Calculated properties

With LDA, we obtain for a nanosheet of Sb6S4Se2Te3 (remark: doubtful) an ionization energy of 5.17 eV. Calculations on the (11-20) Y2NiZnO6 surface (space group R-3, No. 148) (thickness t = 10.9 Å) with vdW-DF2 yield an ionization energy of 6.62 eV.